DFT results

## Th2K2Se5 (Cmce, orthorhombic)
r2SCAN+rVV10 results
bulk modulus B: 42 GPa

## AuSb2 (gold diantimonide) (Pa-3, cubic)
r2SCAN+rVV10 results
bulk modulus B: 87 GPa

## In7PdMg16Cu8Se32 (P1, triclinic)
r2SCAN+rVV10 results
bulk modulus B: 55 GPa

## PrRh2P2 (P4/nmm)
DFT-r2SCAN results
bulk modulus B: 167 GPa

## SnCu8 (I4/mmm, tetragonal)
DFT-r2SCAN results
bulk modulus B: 145 GPa

## PbGe3Se4 (Pm, monoclinic)
r2SCAN+rVV10 results
bulk modulus B: 31 GPa

## Al2Mg2Te2Se3 (P-3m1, trigonal)
r2SCAN+rVV10 results
bulk modulus B: 34 GPa

## Nb7FeLi24O32 (R3m, rhombohedral)
DFT-r2SCAN results
bulk modulus B: 102 GPa

## MnHfSi2 (Pbam, orthorhombic)
DFT-r2SCAN results
bulk modulus B: 150 GPa

## Bi4Ba3Li4 (Immm, orthorhombic)
r2SCAN+rVV10 results
bulk modulus B: 31 GPa

## La5Si4 (P41212, tetragonal)
DFT-r2SCAN results
bulk modulus B: 59 GPa

## YMn6Ge6 (P6/mmm)
DFT-r2SCAN results
bulk modulus B: 133 GPa